Relaxed structures from a DFT study of SiMe3Cl adsorbed on 4H-SiC(000-1), with one H on each top C atom

They can include metastable forms and reference structures, such as a clean host or a free molecule. Learned potentials proposed many of the starting structures, and made any amorphous part.

A slab (C51ClH33Si49), relaxed in r2SCAN+rVV10 with the first 36 atoms held:
134
Lattice="10.6518 0 0 -5.3259 9.2248 0 0 0 32" pbc="T T F"
H 0 0 5
H 5.326 0 5
H 2.663 1.537 5
H 7.989 1.537 5
H 0 3.075 5
H 5.326 3.075 5
H -2.663 4.612 5
H 2.663 4.612 5
H 0 6.15 5
H 5.326 6.15 5
H -2.663 7.687 5
H 2.663 7.687 5
Si 0 0 6.491
Si 5.326 0 6.491
Si 2.663 1.537 6.491
Si 7.989 1.537 6.491
Si 0 3.075 6.491
Si 5.326 3.075 6.491
Si -2.663 4.612 6.491
Si 2.663 4.612 6.491
Si 0 6.15 6.491
Si 5.326 6.15 6.491
Si -2.663 7.687 6.491
Si 2.663 7.687 6.491
C 3.551 0 7.114
C 8.877 0 7.114
C 0.888 1.537 7.114
C 6.213 1.537 7.114
C -1.775 3.075 7.114
C 3.551 3.075 7.114
C 0.888 4.612 7.114
C 6.213 4.612 7.114
C -1.775 6.15 7.114
C 3.551 6.15 7.114
C -4.438 7.687 7.114
C 0.888 7.687 7.114
Si 3.551 0 9.005
Si 8.877 0 9.005
Si 0.888 1.537 9.005
Si 6.214 1.537 9.005
Si -1.775 3.075 9.005
Si 3.551 3.075 9.005
Si 0.888 4.612 9.005
Si 6.213 4.612 9.005
Si -1.775 6.15 9.005
Si 3.551 6.15 9.005
Si -4.438 7.687 9.005
Si 0.888 7.687 9.005
C 0 0 9.639
C 5.326 0 9.639
C 2.663 1.537 9.639
C 7.989 1.537 9.639
C 0 3.075 9.639
C 5.326 3.075 9.639
C -2.663 4.612 9.64
C 2.663 4.612 9.639
C 0 6.15 9.639
C 5.326 6.15 9.64
C -2.663 7.687 9.64
C 2.663 7.687 9.639
Si 0 0 11.523
Si 5.326 -0.001 11.522
Si 2.662 1.537 11.523
Si 7.988 1.538 11.523
Si 0 3.075 11.522
Si 5.326 3.074 11.523
Si -2.663 4.612 11.523
Si 2.663 4.612 11.523
Si 0 6.15 11.522
Si 5.326 6.15 11.523
Si -2.663 7.687 11.523
Si 2.662 7.687 11.523
C 1.775 0 12.154
C 7.101 0 12.154
C -0.888 1.538 12.152
C 4.438 1.537 12.152
C 1.775 3.075 12.154
C 7.101 3.075 12.154
C -0.887 4.612 12.151
C 4.438 4.612 12.153
C -3.551 6.15 12.155
C 1.776 6.15 12.153
C -0.887 7.687 12.151
C 4.438 7.688 12.153
Si 1.776 0 14.046
Si 7.1 0 14.045
Si -0.888 1.539 14.042
Si 4.438 1.536 14.042
Si 1.774 3.075 14.045
Si 7.102 3.075 14.046
Si -0.887 4.614 14.042
Si 4.436 4.611 14.043
Si -3.548 6.15 14.047
Si 1.774 6.15 14.044
Si -0.887 7.686 14.042
Si 4.437 7.689 14.042
C -0.002 0.002 14.639
C 5.325 -0.001 14.64
C 2.663 1.538 14.642
C 7.989 1.537 14.642
C -0.001 3.076 14.64
C 5.324 3.073 14.639
C -2.662 4.612 14.64
C 2.663 4.612 14.641
C 0 6.15 14.638
C 5.324 6.15 14.639
C -2.662 7.688 14.64
C 2.663 7.687 14.641
H 10.642 0.014 15.74
H 2.665 1.537 15.743
H 7.991 1.538 15.743
H -0.005 3.079 15.742
H 5.317 3.062 15.74
H -2.637 4.616 15.74
H 2.662 4.613 15.743
H -0.008 6.15 15.738
H 5.307 6.15 15.739
H -2.637 7.684 15.74
H 2.662 7.687 15.743
H -0.005 9.22 15.742
H 6.2 4.602 17.228
H -4.451 7.708 17.227
Cl -1.669 6.155 18.243
C 6.201 4.618 18.32
C 6.204 7.695 18.318
H 6.714 3.72 18.669
H 5.161 4.569 18.656
H 5.165 7.748 18.657
H -3.931 8.592 18.665
Si 7.023 6.156 18.96
C -3.528 6.156 20.816
H -3.001 5.273 21.181
H -3 7.039 21.181
H 6.122 6.156 21.253

A slab (C51ClH33Si49), relaxed in r2SCAN+rVV10 with the first 36 atoms held:
134
Lattice="10.6518 0 0 -5.3259 9.2248 0 0 0 32" pbc="T T F"
H 0 0 5
H 5.326 0 5
H 2.663 1.537 5
H 7.989 1.537 5
H 0 3.075 5
H 5.326 3.075 5
H -2.663 4.612 5
H 2.663 4.612 5
H 0 6.15 5
H 5.326 6.15 5
H -2.663 7.687 5
H 2.663 7.687 5
Si 0 0 6.491
Si 5.326 0 6.491
Si 2.663 1.537 6.491
Si 7.989 1.537 6.491
Si 0 3.075 6.491
Si 5.326 3.075 6.491
Si -2.663 4.612 6.491
Si 2.663 4.612 6.491
Si 0 6.15 6.491
Si 5.326 6.15 6.491
Si -2.663 7.687 6.491
Si 2.663 7.687 6.491
C 3.551 0 7.114
C 8.877 0 7.114
C 0.888 1.537 7.114
C 6.213 1.537 7.114
C -1.775 3.075 7.114
C 3.551 3.075 7.114
C 0.888 4.612 7.114
C 6.213 4.612 7.114
C -1.775 6.15 7.114
C 3.551 6.15 7.114
C -4.438 7.687 7.114
C 0.888 7.687 7.114
Si 3.551 0 9.005
Si 8.877 0 9.005
Si 0.888 1.537 9.005
Si 6.214 1.537 9.005
Si -1.775 3.075 9.005
Si 3.551 3.075 9.005
Si 0.888 4.612 9.005
Si 6.213 4.612 9.005
Si -1.775 6.15 9.005
Si 3.551 6.15 9.005
Si -4.438 7.687 9.005
Si 0.888 7.687 9.005
C 0 0 9.64
C 5.326 0 9.639
C 2.663 1.537 9.64
C 7.989 1.538 9.639
C 0 3.075 9.639
C 5.326 3.075 9.639
C -2.663 4.612 9.639
C 2.663 4.612 9.639
C 0 6.15 9.639
C 5.326 6.15 9.639
C -2.663 7.687 9.64
C 2.663 7.687 9.639
Si 0 0 11.523
Si 5.326 0 11.522
Si 2.663 1.537 11.523
Si 7.988 1.538 11.523
Si 0 3.075 11.523
Si 5.326 3.075 11.522
Si -2.664 4.613 11.523
Si 2.663 4.612 11.523
Si 5.326 6.149 11.523
Si 0 6.15 11.522
Si -2.663 7.687 11.523
Si 2.663 7.687 11.523
C 1.775 0 12.155
C 7.102 0 12.153
C -0.888 1.538 12.153
C 4.439 1.537 12.151
C 1.775 3.075 12.154
C 7.101 3.075 12.154
C -0.888 4.613 12.152
C 4.438 4.612 12.152
C -3.551 6.15 12.154
C 1.775 6.15 12.154
C -0.887 7.687 12.151
C 4.438 7.687 12.153
Si 1.778 0 14.047
Si 7.1 0 14.044
Si -0.889 1.539 14.042
Si 4.439 1.536 14.042
Si 1.776 3.075 14.046
Si 7.1 3.075 14.045
Si -0.888 4.614 14.042
Si 4.438 4.611 14.042
Si -3.55 6.15 14.046
Si 1.774 6.15 14.045
Si -0.887 7.688 14.042
Si 4.437 7.686 14.043
C 5.326 0 14.638
C 10.65 0 14.639
C 2.665 1.538 14.64
C 7.989 1.537 14.641
C -0.001 3.077 14.639
C 5.325 3.074 14.64
C -2.663 4.612 14.642
C 2.663 4.613 14.642
C 5.325 6.148 14.639
C -0.001 6.15 14.64
C -2.661 7.687 14.64
C 2.663 7.688 14.641
H 5.318 0 15.739
H 10.633 0 15.739
H 2.69 1.534 15.74
H 7.988 1.537 15.743
H -0.01 3.089 15.74
H 5.321 3.07 15.742
H -2.661 4.613 15.743
H 2.665 4.612 15.743
H 5.317 6.137 15.74
H -0.005 6.154 15.742
H -2.637 7.691 15.741
H 2.662 7.688 15.743
H 0.876 1.565 17.212
H 6.209 7.677 17.229
Cl 3.651 0.019 18.258
C 0.866 1.554 18.303
C 6.196 7.702 18.32
H -0.177 1.603 18.629
H 5.152 7.656 18.644
H 1.374 2.455 18.652
H 6.704 6.806 18.683
Si 1.684 0.021 18.959
C 1.767 0.032 20.817
H 0.76 0.033 21.242
H 2.288 0.919 21.181
H -3.034 8.377 21.193

A slab (C51ClH33Si49), relaxed in r2SCAN+rVV10 with the first 36 atoms held:
134
Lattice="10.6518 0 0 -5.3259 9.2248 0 0 0 32" pbc="T T F"
H 0 0 5
H 5.326 0 5
H 2.663 1.537 5
H 7.989 1.537 5
H 0 3.075 5
H 5.326 3.075 5
H -2.663 4.612 5
H 2.663 4.612 5
H 0 6.15 5
H 5.326 6.15 5
H -2.663 7.687 5
H 2.663 7.687 5
Si 0 0 6.491
Si 5.326 0 6.491
Si 2.663 1.537 6.491
Si 7.989 1.537 6.491
Si 0 3.075 6.491
Si 5.326 3.075 6.491
Si -2.663 4.612 6.491
Si 2.663 4.612 6.491
Si 0 6.15 6.491
Si 5.326 6.15 6.491
Si -2.663 7.687 6.491
Si 2.663 7.687 6.491
C 3.551 0 7.114
C 8.877 0 7.114
C 0.888 1.537 7.114
C 6.213 1.537 7.114
C -1.775 3.075 7.114
C 3.551 3.075 7.114
C 0.888 4.612 7.114
C 6.213 4.612 7.114
C -1.775 6.15 7.114
C 3.551 6.15 7.114
C -4.438 7.687 7.114
C 0.888 7.687 7.114
Si 3.551 0 9.005
Si 8.877 0 9.005
Si 0.888 1.537 9.005
Si 6.214 1.537 9.005
Si -1.775 3.075 9.005
Si 3.551 3.075 9.005
Si 0.888 4.612 9.005
Si 6.214 4.612 9.005
Si -1.775 6.15 9.005
Si 3.551 6.15 9.005
Si -4.438 7.687 9.005
Si 0.888 7.687 9.005
C 0 0 9.639
C 5.326 0 9.639
C 2.663 1.537 9.64
C 7.989 1.537 9.639
C 0 3.075 9.639
C 5.326 3.075 9.639
C -2.663 4.612 9.639
C 2.663 4.612 9.64
C 0 6.15 9.64
C 5.326 6.15 9.639
C -2.663 7.687 9.639
C 2.663 7.687 9.64
Si 0 0 11.522
Si 5.326 0 11.522
Si 2.663 1.537 11.523
Si 7.989 1.538 11.522
Si 0 3.075 11.523
Si 5.327 3.075 11.522
Si -2.663 4.612 11.523
Si 2.663 4.612 11.524
Si 0 6.149 11.523
Si 5.327 6.15 11.522
Si -2.663 7.687 11.523
Si 2.663 7.687 11.523
C 1.775 0 12.153
C 7.101 0 12.153
C -0.888 1.537 12.152
C 4.439 1.537 12.153
C 1.775 3.075 12.155
C 7.101 3.075 12.153
C -0.888 4.612 12.152
C 4.439 4.612 12.152
C -3.551 6.15 12.153
C 1.775 6.15 12.155
C -0.888 7.688 12.152
C 4.439 7.687 12.153
Si 7.101 0.001 14.044
Si -0.888 1.538 14.043
Si 4.439 1.537 14.043
Si 1.774 3.074 14.046
Si 7.102 3.075 14.044
Si -0.889 4.612 14.044
Si 4.44 4.612 14.042
Si -3.55 6.149 14.044
Si 1.774 6.151 14.046
Si -0.888 7.687 14.043
Si 4.439 7.688 14.043
Si -3.551 9.223 14.044
C 0 0 14.641
C 5.326 -0.001 14.641
C 2.664 1.536 14.64
C 7.989 1.538 14.641
C -0.002 3.075 14.64
C 5.326 3.075 14.641
C -2.664 4.612 14.639
C 2.665 4.612 14.64
C -0.002 6.15 14.64
C 5.326 6.15 14.641
C -2.663 7.687 14.641
C 2.664 7.689 14.64
H 0 0.002 15.742
H 2.67 1.524 15.741
H 7.992 1.541 15.742
H -0.023 3.079 15.74
H 5.326 3.075 15.742
H -2.657 4.612 15.74
H 2.68 4.612 15.741
H -0.023 6.145 15.74
H 5.326 6.149 15.742
H -2.66 7.683 15.742
H 2.67 7.701 15.741
H 0 9.223 15.742
H 1.799 3.056 17.277
H 1.797 6.166 17.273
Cl -1.004 4.605 18.245
C 1.781 3.075 18.368
C 1.774 6.152 18.363
H 1.264 2.176 18.711
H 2.815 3.028 18.721
H 2.806 6.206 18.721
H 1.251 7.049 18.7
Si 0.945 4.612 18.992
C 0.818 4.615 20.848
H 0.289 3.731 21.207
H 0.284 5.498 21.204
H 1.815 4.619 21.297

A slab (C51ClH33Si49), relaxed in r2SCAN+rVV10 with the first 36 atoms held:
134
Lattice="10.6518 0 0 -5.3259 9.2248 0 0 0 32" pbc="T T F"
H 0 0 5
H 5.326 0 5
H 2.663 1.537 5
H 7.989 1.537 5
H 0 3.075 5
H 5.326 3.075 5
H -2.663 4.612 5
H 2.663 4.612 5
H 0 6.15 5
H 5.326 6.15 5
H -2.663 7.687 5
H 2.663 7.687 5
Si 0 0 6.491
Si 5.326 0 6.491
Si 2.663 1.537 6.491
Si 7.989 1.537 6.491
Si 0 3.075 6.491
Si 5.326 3.075 6.491
Si -2.663 4.612 6.491
Si 2.663 4.612 6.491
Si 0 6.15 6.491
Si 5.326 6.15 6.491
Si -2.663 7.687 6.491
Si 2.663 7.687 6.491
C 3.551 0 7.114
C 8.877 0 7.114
C 0.888 1.537 7.114
C 6.213 1.537 7.114
C -1.775 3.075 7.114
C 3.551 3.075 7.114
C 0.888 4.612 7.114
C 6.213 4.612 7.114
C -1.775 6.15 7.114
C 3.551 6.15 7.114
C -4.438 7.687 7.114
C 0.888 7.687 7.114
Si 3.551 0 9.005
Si 8.877 0 9.005
Si 0.888 1.537 9.005
Si 6.214 1.537 9.005
Si -1.775 3.075 9.005
Si 3.551 3.075 9.005
Si 0.888 4.612 9.005
Si 6.213 4.612 9.005
Si -1.775 6.15 9.005
Si 3.551 6.15 9.005
Si -4.438 7.687 9.005
Si 0.888 7.687 9.005
C 0 0 9.639
C 5.326 0 9.639
C 2.663 1.538 9.639
C 7.989 1.537 9.64
C 0 3.075 9.64
C 5.326 3.075 9.639
C -2.663 4.612 9.639
C 2.663 4.612 9.639
C 0 6.15 9.639
C 5.326 6.15 9.639
C -2.663 7.687 9.639
C 2.663 7.687 9.639
Si 0 0 11.523
Si 5.326 0 11.523
Si 2.663 1.538 11.523
Si 7.989 1.538 11.523
Si 0 3.075 11.523
Si 5.326 3.075 11.522
Si -2.663 4.613 11.522
Si 2.663 4.612 11.523
Si 5.326 6.15 11.523
Si 0 6.15 11.522
Si -2.663 7.687 11.523
Si 2.663 7.687 11.523
C 1.776 0 12.152
C 7.101 0 12.154
C -0.888 1.538 12.155
C 4.439 1.538 12.152
C 1.775 3.075 12.154
C 7.101 3.076 12.152
C -0.888 4.613 12.152
C 4.438 4.612 12.153
C 1.775 6.149 12.152
C -3.551 6.15 12.153
C -0.887 7.687 12.153
C 4.438 7.687 12.152
Si 7.101 0 14.045
Si -0.888 1.538 14.046
Si 4.439 1.538 14.042
Si 1.776 3.075 14.045
Si 7.1 3.077 14.041
Si -0.889 4.614 14.041
Si 4.439 4.614 14.044
Si 1.775 6.149 14.042
Si -3.551 6.151 14.045
Si -0.889 7.687 14.044
Si 4.439 7.685 14.042
Si -3.549 9.223 14.042
C 5.326 0 14.641
C 2.664 1.537 14.639
C 7.988 1.539 14.64
C -0.001 3.077 14.64
C 5.326 3.075 14.64
C -2.663 4.613 14.64
C 2.663 4.613 14.641
C 0 6.15 14.64
C 5.326 6.149 14.64
C -2.662 7.687 14.64
C 2.663 7.686 14.64
C -5.325 9.224 14.637
H 5.324 0.001 15.743
H 2.677 1.533 15.74
H 7.978 1.552 15.741
H -0.007 3.091 15.741
H 5.327 3.076 15.741
H -2.665 4.615 15.741
H 2.664 4.615 15.743
H -0.001 6.149 15.741
H 5.327 6.157 15.741
H -2.67 7.69 15.741
H 2.661 7.674 15.74
H -5.312 9.2 15.737
H 8.841 0.043 17.265
H 0.881 1.584 17.262
Cl 6.244 7.616 18.274
C 8.856 0.046 18.356
C 0.877 1.57 18.354
H 8.297 0.922 18.698
H 1.914 1.564 18.695
H 0.411 2.497 18.7
H 3.006 8.377 18.703
Si -0.052 0.094 18.995
C 0.002 0.004 20.852
H 4.821 8.334 21.217
H -4.294 9.205 21.213
H -0.49 0.876 21.29
